At the r²SCAN+rVV10 level, wurtzite Zn0.67Mg0.33O with Ga on 4.17% of the cation sites and compensating vacancies on 2.08% of the cation sites (stress-free, one quasi-random Zn29Mg16Ga2O48 cell) shows a mean Born effective charge of Zn (perpendicular to c) of 2.01 e, a mean Born effective charge of Zn (along c) of 2.06 e, a mean Born effective charge of Mg (perpendicular to c) of 1.89 e, a mean Born effective charge of Mg (along c) of 1.96 e, a mean Born effective charge of Ga (perpendicular to c) of 2.73 e and a mean Born effective charge of Ga (along c) of 2.73 e. At the r²SCAN+rVV10 level, cadmium-doped wurtzite ZnO (8.33% of cation sites) ((0001) film at 0% biaxial strain, one quasi-random Zn44Cd4O48 cell) shows a mean Born effective charge of Zn (perpendicular to c) of 2.10 e, a mean Born effective charge of Zn (along c) of 2.15 e, a mean Born effective charge of Cd (perpendicular to c) of 2.20 e, a mean Born effective charge of Cd (along c) of 2.25 e, a mean Born effective charge of O (perpendicular to c) of -2.11 e and a mean Born effective charge of O (along c) of -2.16 e.